[r2SCAN + SOC] rhombohedral Ir3CoNa4S8 in R-3m: spin-splitting energy ΔE (VB) = 0.00 meV, spin-splitting parameter α of the valence band = 0.00 eV Å, spin-splitting energy ΔE (CB) = 0.00 meV, SOC-induced spin-splitting parameter α (conduction band) = 0.00 eV Å
[r2SCAN + SOC] CsKBeH4 in Cmcm: spin-splitting energy ΔE (VB) = 0.00 meV, spin-splitting parameter α of the valence band = 0.00 eV Å, spin-splitting energy ΔE (CB) = 0.00 meV, SOC-induced spin-splitting parameter α (conduction band) = 0.00 eV Å
[r2SCAN + SOC] tetragonal Cd2Rb3Br7 in I4/mmm: spin-splitting energy ΔE (VB) = 0.00 meV, spin-splitting parameter α of the valence band = 0.00 eV Å, spin-splitting energy ΔE (CB) = 0.00 meV, SOC-induced spin-splitting parameter α (conduction band) = 0.00 eV Å
[r2SCAN + SOC] monoclinic C15H14N2O3 in C2/c: spin-splitting energy ΔE (VB) = 0.00 meV, spin-splitting parameter α of the valence band = 0.00 eV Å, spin-splitting energy ΔE (CB) = 0.00 meV, SOC-induced spin-splitting parameter α (conduction band) = 0.00 eV Å
[r2SCAN + SOC] rhombohedral Bi2PbTe2S2 in R-3m: spin-splitting energy ΔE (VB) = 0.00 meV, spin-splitting parameter α of the valence band = 0.00 eV Å, spin-splitting energy ΔE (CB) = 0.00 meV, SOC-induced spin-splitting parameter α (conduction band) = 0.00 eV Å
[r2SCAN + SOC] rhombohedral WTeO6 in R-3: spin-splitting energy ΔE (VB) = 0.00 meV, spin-splitting parameter α of the valence band = 0.00 eV Å, spin-splitting energy ΔE (CB) = 0.00 meV, SOC-induced spin-splitting parameter α (conduction band) = 0.00 eV Å
[r2SCAN + SOC] orthorhombic InZnYSe3 in Cmcm: spin-splitting energy ΔE (VB) = 0.00 meV, spin-splitting parameter α of the valence band = 0.00 eV Å, spin-splitting energy ΔE (CB) = 0.00 meV, SOC-induced spin-splitting parameter α (conduction band) = 0.00 eV Å
[r2SCAN + SOC] monoclinic Ge3As2P in C2/m: spin-splitting energy ΔE (VB) = 0.00 meV, spin-splitting parameter α of the valence band = 0.00 eV Å, spin-splitting energy ΔE (CB) = 0.00 meV, SOC-induced spin-splitting parameter α (conduction band) = 0.00 eV Å
[r2SCAN + SOC] AgIn(BF4)2 in P-3: spin-splitting energy ΔE (VB) = 0.00 meV, spin-splitting parameter α of the valence band = 0.00 eV Å, spin-splitting energy ΔE (CB) = 0.00 meV, SOC-induced spin-splitting parameter α (conduction band) = 0.00 eV Å
[r2SCAN + SOC] rhombohedral Ga2CaAs2O7 in R32: spin-splitting energy ΔE (VB) = 0.00 meV, spin-splitting energy ΔE (CB) = 4 meV
[r2SCAN + SOC] monoclinic AlZnF5 in C2/c: spin-splitting energy ΔE (VB) = 0.00 meV, spin-splitting parameter α of the valence band = 0.00 eV Å, spin-splitting energy ΔE (CB) = 0.00 meV, SOC-induced spin-splitting parameter α (conduction band) = 0.00 eV Å
[r2SCAN + SOC] Sr2PI in R-3m: spin-splitting energy ΔE (VB) = 0.00 meV, spin-splitting parameter α of the valence band = 0.00 eV Å, spin-splitting energy ΔE (CB) = 0.00 meV, SOC-induced spin-splitting parameter α (conduction band) = 0.00 eV Å
[r2SCAN + SOC] BaSr3Bi4O12 in P1: spin-splitting energy ΔE (VB) = 4 meV, spin-splitting energy ΔE (CB) = 13 meV, SOC-induced spin-splitting parameter α (conduction band) = 0.42 eV Å
[r2SCAN + SOC] monoclinic Ag3GeF7 in Cm: spin-splitting energy ΔE (VB) = 7 meV, spin-splitting parameter α of the valence band = 0.06 eV Å, spin-splitting energy ΔE (CB) = 0.00 meV
[r2SCAN + SOC] orthorhombic RbSi2BO6 in P212121: spin-splitting energy ΔE (VB) = 0.00 meV, spin-splitting energy ΔE (CB) = 0.00 meV
[r2SCAN + SOC] KSrPO4 in Pnma: spin-splitting energy ΔE (VB) = 0.00 meV, spin-splitting parameter α of the valence band = 0.00 eV Å, spin-splitting energy ΔE (CB) = 0.00 meV, SOC-induced spin-splitting parameter α (conduction band) = 0.00 eV Å